Computed values

* bare Cu(111), reaction Hf(NMe2)4 → C8H23HfN4* + H* (by C-H scission; Hf(NMe2)4 = tetrakis(dimethylamido)hafnium) at a full inhibitor layer of pyridine (bound by pyridine → C5H4N* + ½ H2; 4.7 per nm²), 1.48 nm² cell, gas at 10 Pa: transition-state theory on rev-vdW-DF2//r²SCAN+rVV10 (remark: not checked against measurements; a product has no bond to the surface, and might desorb; assumes that the H is carried off; the inhibitors move aside, over an unknown barrier; with estimated vibrations) log10 of the net turnover frequency in s⁻¹ at 150 °C, neglecting competing reactions -32.4, log10 of the net turnover frequency in s⁻¹ at 250 °C, neglecting competing reactions -27.2, log10 of the net turnover frequency in s⁻¹ at 350 °C, neglecting competing reactions -23.7
* amorphous SiO₂ with 4.1 OH/nm², reaction [C2H3O2]* + Mo(cht)(CO)3 → [C2H3O2]Mo(cht)(CO)2* + CO (Mo(cht)(CO)3 = tricarbonyl(cycloheptatriene)molybdenum) at a full inhibitor layer of acetic acid (bound by AcOH + OH* → C2H3O2* + H2O; 3.4 per nm²), surface cell area 1.45 nm², p = 10 Pa: transition-state theory on optB88-vdW//r²SCAN+rVV10 (remark: not checked against measurements; an unconfirmed saddle; one patch of a glass that a learned potential made; the slab has a lower form; with estimated vibrations) log10 of the net turnover frequency in s⁻¹ at 150 °C, neglecting competing reactions -8.7, log10 of the net turnover frequency in s⁻¹ at 250 °C, neglecting competing reactions -7.2, log10 of the net turnover frequency in s⁻¹ at 350 °C, neglecting competing reactions -6.2
* amorphous HfO₂ with 6.7 OH/nm², reaction O-H* + Hf(MeCp)2Me(OMe) → O-Hf(MeCp)2(OMe)* + CH4 (Hf(MeCp)2Me(OMe) = methoxo(methyl)bis(methylcyclopentadienyl)hafnium) at a full inhibitor layer of butylphosphonic acid (bound by BuPO3H2 + OH* → PC4H10O3* + H2O; 3.3 per nm²), less one molecule per cell,, surface cell area 1.19 nm², p = 10 Pa: transition-state theory on ωB97M-V//r²SCAN+rVV10 (remark: not checked against measurements; a product has no bond to the surface, and might desorb; a surface atom is drawn up, over an unknown barrier; an unconfirmed saddle; one patch of a glass that a learned potential made; the separated products may be too high; with estimated vibrations) log10 of the net turnover frequency in s⁻¹ at 150 °C, neglecting competing reactions 0.0, log10 of the net turnover frequency in s⁻¹ at 250 °C, neglecting competing reactions -0.4, log10 of the net turnover frequency in s⁻¹ at 350 °C, neglecting competing reactions -0.9
* hydroxylated monoclinic ZrO2(-111), with 4.5 bridging OH per nm², reaction [C5H13O2Si]* + Hf(NMe2)4 → NMe2* + [C5H13O2Si]Hf(NMe2)3* (Hf(NMe2)4 = tetrakis(dimethylamido)hafnium) at a full inhibitor layer of trimethoxy(propyl)silane (bound by Si(nPr)(OMe)3 + H* → SiC5H13O2* + CH4O; 2.3 per nm²), 1.33 nm² cell, gas at 10 Pa: transition-state theory on rev-vdW-DF2//r²SCAN+rVV10 (remark: not checked against measurements; from a constrained structure, not a true saddle; the final products' energy is unknown; with estimated vibrations) log10 of the net turnover frequency in s⁻¹ at 150 °C, neglecting competing reactions -52.5, log10 of the net turnover frequency in s⁻¹ at 250 °C, neglecting competing reactions -44.0, log10 of the net turnover frequency in s⁻¹ at 350 °C, neglecting competing reactions -38.2
* bare ruthenium(0001), reaction CoCp(CO)2 → Co(C5H5)(CO)* + CO* (CoCp(CO)2 = dicarbonyl(cyclopentadienyl)cobalt) at a full inhibitor layer of acetylacetone (enol) (bound by Hacac → C5H7O2* + ½ H2; 2.5 per nm²), surface cell area 1.57 nm², p = 10 Pa: transition-state theory on rev-vdW-DF2//r²SCAN+rVV10 (remark: not checked against measurements; from a constrained structure, not a true saddle; its electronic state is in doubt; the inhibitors move aside, over an unknown barrier; the top may be a constrained point on the way into the layer; with estimated vibrations) log10 of the net turnover frequency in s⁻¹ at 150 °C, neglecting competing reactions -6.0, log10 of the net turnover frequency in s⁻¹ at 250 °C, neglecting competing reactions -5.1, log10 of the net turnover frequency in s⁻¹ at 350 °C, neglecting competing reactions -4.4
* bare Pt(111), reaction HfCl4 → HfCl3* + Cl* at a full inhibitor layer of bis(dimethylamino)dimethylsilane (bound by SiMe2(NMe2)2 → SiC6H17N2* + ½ H2; 1.2 per nm²), 1.67 nm² cell, gas at 10 Pa: transition-state theory on optB88-vdW//r²SCAN+rVV10 (remark: not checked against measurements; the product can fall back, so it assumes a further step that takes 1 s; with estimated vibrations) log10 of the net turnover frequency in s⁻¹ at 150 °C, neglecting competing reactions -3.0, log10 of the net turnover frequency in s⁻¹ at 250 °C, neglecting competing reactions -2.2, log10 of the net turnover frequency in s⁻¹ at 350 °C, neglecting competing reactions -1.7
* molybdenum (110) surface with an ordered (2×1) oxygen adlayer in three-fold hollows at half-monolayer coverage, reaction aniline → NHPh* + H* (by N-H scission, on the surface's metal atoms), surface cell area 1.12 nm², p = 10 Pa: transition-state theory on optB88-vdW//r²SCAN+rVV10 (remark: r2SCAN+rVV10 missed its lab check on sticking probabilities; assumes that the H is carried off) log10 of the net turnover frequency in s⁻¹ at 150 °C, neglecting competing reactions 0.4, log10 of the net turnover frequency in s⁻¹ at 250 °C, neglecting competing reactions 1.1, log10 of the net turnover frequency in s⁻¹ at 350 °C, neglecting competing reactions 0.8, log10 of the net turnover frequency in s⁻¹ at 450 °C, neglecting competing reactions 0.6
* amorphous Al₂O₃ with 7.2 OH/nm², reaction O-H* + MoCl5 → O-MoCl4* + HCl at a full inhibitor layer of ethanethiol (bound by EtSH + OH* → C2H5S* + H2O; 4.5 per nm²), surface cell area 1.11 nm², p = 10 Pa: transition-state theory on rev-vdW-DF2//r²SCAN+rVV10 (remark: not checked against measurements; an unconfirmed saddle; one patch of a glass that a learned potential made; the slab has a lower form; with estimated vibrations) log10 of the net turnover frequency in s⁻¹ at 250 °C, neglecting competing reactions -13.6, log10 of the net turnover frequency in s⁻¹ at 400 °C, neglecting competing reactions -11.1, log10 of the net turnover frequency in s⁻¹ at 550 °C, neglecting competing reactions -9.5